crystal; case; method; remark; result
gas-phase reaction HCl + Si(OH)(OSiH3)3 → H2O + SiCl(OSiH3)3; "second reactant: a molecular model of a lone silanol; surface modeled: silica"; r²SCAN-D4//ωB97X-D3(BJ); not checked against measurements; enthalpy of activation at 298 K (singlet pathway, from separated reactants) 75.8 kJ/mol
the gas-phase reaction SiMe3(NEt2) + HF → SiMe3F + HNEt2; -; ωB97M-V//PBE0-D3(BJ); "not checked against measurements; the barrier from the reactants' complex may be much higher"; "Δ‡H (one step, 298 K, from separated reactants) 10.9 kJ/mol; one-step free-energy barrier at T = 298 K and p = 1 bar, measured from the isolated reactants 58 kJ/mol; one-step free-energy barrier at T = 500 K and p = 1 bar, measured from the isolated reactants 90 kJ/mol; one-step free-energy barrier at T = 700 K and p = 1 bar, measured from the isolated reactants 123 kJ/mol"
gas-phase reaction PH3 + H2O → PH2(OH) + H2; -; ωB97M(2)//PBE0-D3(BJ); "not checked against measurements; the barrier from the reactants' complex may be much higher"; Δ‡H (one step, 298 K, from separated reactants) 280.0 kJ/mol
gas-phase reaction HfEt4 + H2O → HfEt3(OH) + C2H6; -; ωB97M(2)//PBE0-D3(BJ); "not checked against measurements; the reactants first form a complex; the barrier from the reactants' complex may be much higher"; Δ‡H (one step, 298 K, from separated reactants) -22.0 kJ/mol
gas-phase reaction SbH2Et → SbH + C2H6; -; r²SCAN-D4//PBE0-D3(BJ); "not checked against measurements; the products need a change of spin"; ΔH‡_298K for a single step 169.4 kJ/mol
the gas-phase reaction AlCl2(StBu) → AlCl2(SH) + Me2C=CH2; -; PBE0-D3(BJ); not checked against measurements; "ΔH‡_298K for a single step 190.4 kJ/mol; one-step activation entropy at 298 K and 1 bar 27 J/(mol K)"
gas-phase oxidative addition MoCp2 + SiH2Cl2 → Mo(SiH2Cl)Cp2Cl; -; PW6B95-D3(BJ)//ωB97X-D3(BJ); "the same calculation in ωB97M-V missed its lab check on activation energies; spin-contaminated"; enthalpy of activation at 298 K (singlet pathway, from separated reactants) 15.4 kJ/mol
gas-phase reaction Ta(NtBu)(NEt2)3 + HF → Ta(NtBu)F(NEt2)2 + HNEt2; -; ωB97M(2)//PBE0-D3(BJ); "not checked against measurements; the reactants first form a complex; the barrier from the reactants' complex may be much higher"; Δ‡H (one step, 298 K, from separated reactants) -32.9 kJ/mol